Computed values

At the DFT-r2SCAN level, scandium vanadium silicide (ScV4Si3) (space group Amm2) shows a volume per atom of 14.3 Å³/atom. According to DFT-r2SCAN, the Nb-Ru-Pt compound Nb6Ru5Pt (space group C2/m) has a volume per atom of 15.9 Å³/atom.